Simulation summary

Compound, Symmetry, System, observed, Functional, Calculated band gap [eV]
aluminum arsenide(110) surface, -, 12.1 Å thick film, bulk AlAs (F-43m): band gap = 2.16 eV (approximate), PBEsol+D3(BJ), 0.97
ZnCd4Se5, I-4, -, -, MN12-SX, 1.53
TaPdZn2, P4/mmm, "(110) surface, 4.1 Å film", -, DFT-PBEsol, 0.00
MoReS3Te, Pmn21, "sheet, 2 layers", -, MS-B86bl, 0.00
AsClTe, P63mc, "ultrathin sheet, 5-layer slab", -, HSE06+D3(BJ), 0.00
BaBr3Rb, Pmmn, -, -, DFT-HSE06, 5.28
ferberite (iron(II) tungstate), P2/c, -, -, DFT-PBEsol, 0.00
AsN2U2, P-3m1, -, -, DFT-HSE06, 0.00